Computed values

WCu (space group P-1)
functional: DFT-PBEsol
ρ(300 K): 20.7 μΩ·cm

AlB2-type HfB2 (space group P6/mmm)
functional: DFT-PBEsol
ρ(300 K): 4.7 μΩ·cm
experimental value: resistivity = 10 μΩ cm

SrMg2PtIn (space group I4mm, No. 107)
functional: DFT-PBEsol
ρ(300 K): 14.7 μΩ·cm

ZrAs (space group P63/mmc), started as NiAs type
functional: DFT-PBEsol
ρ(300 K): 36.6 μΩ·cm

Mo3Cu2Al (space group P4/mmm, No. 123)
functional: DFT-PBEsol
ρ(300 K): 18.8 μΩ·cm

Zr6AlN (space group R-3, No. 148)
functional: DFT (r2SCAN)
ρ(300 K): 83.9 μΩ·cm

Zr4AlAsN2 (space group P-6m2)
functional: DFT (r2SCAN)
ρ(300 K): 50.1 μΩ·cm

IrNiCuAl3 (space group P4mm, No. 99)
functional: DFT-PBEsol
ρ(300 K): 10.6 μΩ·cm

YNiSiN (space group P4/nmm), on the lattice of LaNiSiN
functional: DFT (r2SCAN)
ρ(300 K): 39.7 μΩ·cm

TiMoCu (space group P4/nmm), +1.5% biaxial strain in the (100) plane
functional: DFT-PBEsol
ρ(300 K): 13.0 μΩ·cm

MgScAgNi (space group F-43m, No. 216)
functional: DFT-PBEsol
ρ(300 K): 12.8 μΩ·cm

Sc2SbSe (space group P4/mmm)
functional: DFT (r2SCAN)
ρ(300 K): 35.1 μΩ·cm

Zr4Ag (space group I4/mmm, No. 139)
functional: DFT (r2SCAN)
ρ(300 K): 59.1 μΩ·cm

CaRuCoSi2 (space group I-4m2)
functional: DFT (r2SCAN)
ρ(300 K): 24.2 μΩ·cm

HfTaW4 (space group Cmmm)
functional: DFT-PBEsol
ρ(300 K): 7.2 μΩ·cm

Mg3RhCu2 (space group P-3m1, No. 164)
functional: DFT (r2SCAN)
ρ(300 K): 7.3 μΩ·cm

IrRh3 (space group Cmmm, No. 65)
functional: DFT-PBEsol
ρ(300 K): 5.2 μΩ·cm

CoB (space group I41/amd, No. 141)
functional: DFT-PBEsol
ρ(300 K): 44.0 μΩ·cm
experimental value: CoB (Pnma): resistivity = 76 μΩ cm (298 K)

ZrTaNb2N4 (space group P3m1, No. 156)
functional: DFT (r2SCAN)
ρ(300 K): 35.5 μΩ·cm

Y2Ir3Cu (space group R-3m, No. 166)
functional: DFT (r2SCAN)
ρ(300 K): 38.2 μΩ·cm

SrMg (space group Pm-3m, No. 221)
functional: DFT-PBEsol
ρ(300 K): 21.7 μΩ·cm

hcp In (space group P63/mmc)
functional: DFT-PBEsol
ρ(300 K): 11.0 μΩ·cm
experimental value: In (body-centered tetragonal, I4/mmm): resistivity = 8 μΩ cm (273 K)

AlZr2Ti (space group P4/mmm), on the lattice of MgZr2Ti
functional: DFT-PBEsol
ρ(300 K): 70.3 μΩ·cm

RhPtZnCd (space group Pmmm, No. 47)
functional: DFT (r2SCAN)
ρ(300 K): 5.2 μΩ·cm